Simulation summary

## NaLiSe (P4/nmm)
PET-OMAD-S (machine-learned potential) results
formation energy: -1.17 eV per atom

## CaZnOS (P6₃mc, #186), -1.5% uniaxial strain parallel to [112̄0]
r2SCAN results
lowest optical phonon at the zone centre (negative if imaginary): 69.66 cm⁻¹
mean electronic relative permittivity: 4.438
long-wavelength refractive index (mean over directions): 2.107

## Cu2ZnSiSe2Te2 (Fmm2)
PBEsol results
volume: 23.3 Å³ per atom

## Ti₂Se (P6₃/mmc, #194), constrained to the Hf₂Se lattice
HSE06 results
density of states within about 0.2 eV of the Fermi level: 0.584 states/eV per atom